DFT results

FeCoPdNi (space group Pmmm, orthorhombic) | DFT (PBEsol) | average DOS within approximately ±0.2 eV of the Fermi level 0.727 states/eV per atom | spin polarization near the Fermi level -60.98 % | highest spin magnetic moment among all atomic sites 2.848 μ_B
SnPbGe$_2$ (space group P$\bar{4}$m2, tetragonal), biaxial ε$_∥$ = -1%, (110) plane | DFT (PBEsol) (remark: doubtful) | average DOS within approximately ±0.2 eV of the Fermi level 0.103 states/eV per atom
Fe2PtPdNi2 (space group P2/m) | DFT (PBE) | average DOS within approximately ±0.2 eV of the Fermi level 0.865 states/eV per atom | spin polarization near the Fermi level -57.93 % | highest spin magnetic moment among all atomic sites 2.901 μ_B
In$_2$NP (space group P$\bar{6}$m2, hexagonal) | PBE+D3(BJ) (remark: doubtful) | average DOS within approximately ±0.2 eV of the Fermi level 0.189 states/eV per atom
Pt$_2$Bi$_2$Te$_5$ (space group P$\bar{3}$m1, trigonal) | MS2 | average DOS within approximately ±0.2 eV of the Fermi level 0.509 states/eV per atom
NaRu$_3$Si$_2$ (space group P6/mmm, hexagonal) | r2SCAN meta-GGA | average DOS within approximately ±0.2 eV of the Fermi level 0.697 states/eV per atom | spin polarization near the Fermi level -32.32 % | highest spin magnetic moment among all atomic sites 0.815 μ_B
In$_4$N$_2$PSb (space group Cm, monoclinic), +2% (001) biaxial strain, out-of-plane dimension fixed | BLYP | average DOS within approximately ±0.2 eV of the Fermi level 0.218 states/eV per atom
Sn3SiGe4 (space group P3m1), +1.5% biaxial strain in the (0001) plane | PBE+D3+SOC | average DOS within approximately ±0.2 eV of the Fermi level 0.083 states/eV per atom
AgCu$_3$Ni$_2$Sn$_2$ (space group R3m, rhombohedral) | DFT (PBE) | average DOS within approximately ±0.2 eV of the Fermi level 0.402 states/eV per atom
thallium (space group P6$_3$/mmc, hexagonal), under 4.5 GPa | r2SCAN meta-GGA | average DOS within approximately ±0.2 eV of the Fermi level 0.388 states/eV per atom | avg. Fermi velocity v$_F$ 12.22 10⁵ m/s
WC-type hafnium monosulfide (space group P$\bar{6}$m2, hexagonal) | DFT-LDA (remark: doubtful) | average DOS within approximately ±0.2 eV of the Fermi level 0.071 states/eV per atom
In$_2$CuSn (space group Fm$\bar{3}$m, cubic), at the lattice parameters of Ag$_2$CuSn | DFT (PBEsol) (remark: doubtful) | average DOS within approximately ±0.2 eV of the Fermi level 0.448 states/eV per atom | avg. Fermi velocity v$_F$ 9.552 10⁵ m/s
TaNb2P3 (space group Immm) | r2SCAN meta-GGA | average DOS within approximately ±0.2 eV of the Fermi level 0.619 states/eV per atom
HfZr$_2$Ti$_2$N$_5$ (space group I4/mmm, tetragonal), biaxial ε$_∥$ = +1.2%, (110) plane | DFT (PBE) | average DOS within approximately ±0.2 eV of the Fermi level 0.420 states/eV per atom | strain energy per atom 5.475 meV/atom | mean biaxial stress (tension positive) 6.617 GPa
Ti$_2$HfCN$_2$ (space group Imm2, orthorhombic), +0.5% strain applied along the [100] axis | DFT (PBEsol) | average DOS within approximately ±0.2 eV of the Fermi level 0.362 states/eV per atom | strain energy per atom 0.341 meV/atom | σ (uniaxial, tension positive) 2.259 GPa
HfZrCuAl (space group F$\bar{4}$3m, cubic) | r2SCAN meta-GGA | average DOS within approximately ±0.2 eV of the Fermi level 1.584 states/eV per atom | avg. Fermi velocity v$_F$ 2.377 10⁵ m/s
WAs (space group P63mc) | SCAN | average DOS within approximately ±0.2 eV of the Fermi level 0.930 states/eV per atom
tantalum nitride (space group P6$_3$/mmc, hexagonal) | optB88-vdW | average DOS within approximately ±0.2 eV of the Fermi level 0.264 states/eV per atom
Ag$_7$In$_3$ (space group P3m1, trigonal) | PBE+D3(BJ) | average DOS within approximately ±0.2 eV of the Fermi level 0.333 states/eV per atom
MnTiO$_4$ (space group Cmmm, orthorhombic) | DFT-LDA (remark: not the ground state; doubtful) | average DOS within approximately ±0.2 eV of the Fermi level 0.076 states/eV per atom | spin polarization near the Fermi level 41.58 %
D022-TiGa$_3$ | DFT (PBEsol) | average DOS within approximately ±0.2 eV of the Fermi level 0.356 states/eV per atom | avg. Fermi velocity v$_F$ 5.561 10⁵ m/s | direction-averaged Drude plasma frequency 4.644 eV | ħω_p,ab 4.808 eV | Drude plasma energy ħω_p along the c axis 4.298 eV | direction-averaged ρλ 14.27 10⁻¹⁶ Ω m²
Nb$_2$Ti$_2$CN$_3$ (space group Cmmm, orthorhombic), -0.75% strain applied along the [001] axis | DFT (PBEsol) | average DOS within approximately ±0.2 eV of the Fermi level 0.395 states/eV per atom | strain energy per atom 0.778 meV/atom | σ (uniaxial, tension positive) -2.927 GPa
GeSSe (space group P3m1, trigonal) | DFT-LDA | average DOS within approximately ±0.2 eV of the Fermi level 0.228 states/eV per atom | Voigt–Reuss–Hill shear modulus 21.80 GPa | E$_{Hill}$ 56.24 GPa | C$_{11}$ 123.4 GPa | C$_{12}$ 55.13 GPa | C$_{13}$ 24.79 GPa
Fe2Co2PtNi (space group P4/mmm) | AM05 | average DOS within approximately ±0.2 eV of the Fermi level 1.001 states/eV per atom | spin polarization near the Fermi level -68.18 % | highest spin magnetic moment among all atomic sites 2.760 μ_B
TiTaSi$_2$ (space group P$\bar{6}$m2, hexagonal), ε = +2.4% along [001], all other strain components zero | DFT (PBE) | average DOS within approximately ±0.2 eV of the Fermi level 0.513 states/eV per atom | avg. Fermi velocity v$_F$ 5.689 10⁵ m/s
Cu6AlGe (space group Pmm2), -1% biaxial strain in the (100) plane | r2SCAN meta-GGA | average DOS within approximately ±0.2 eV of the Fermi level 0.264 states/eV per atom | strain energy per atom 2.141 meV/atom | mean biaxial stress (tension positive) -2.923 GPa
MnFeTe$_2$ (space group P$\bar{3}$m1, trigonal), -1% strain applied along the [0001] axis | DFT-LDA (remark: doubtful) | average DOS within approximately ±0.2 eV of the Fermi level 0.606 states/eV per atom | spin polarization near the Fermi level 7.50 %
L12 NbIr$_3$ | WC | average DOS within approximately ±0.2 eV of the Fermi level 0.403 states/eV per atom | avg. Fermi velocity v$_F$ 5.922 10⁵ m/s
In4PAsSb2 (space group R3m) | DFT (PBE) (remark: doubtful) | average DOS within approximately ±0.2 eV of the Fermi level 0.049 states/eV per atom
Ti2CS2 (space group I4/mmm), at 2 GPa | DFT (PBE) (remark: doubtful) | average DOS within approximately ±0.2 eV of the Fermi level 0.266 states/eV per atom
NiCuAl$_2$ (space group P4/mmm, tetragonal), biaxial ε$_∥$ = -1%, (100) plane | DFT (PBE) | average DOS within approximately ±0.2 eV of the Fermi level 0.228 states/eV per atom | avg. Fermi velocity v$_F$ 9.284 10⁵ m/s | strain energy per atom 0.937 meV/atom | mean biaxial stress (tension positive) -0.977 GPa
CdMnSb2 (space group P4/nmm) | DFT (PBEsol) (remark: doubtful) | average DOS within approximately ±0.2 eV of the Fermi level 0.497 states/eV per atom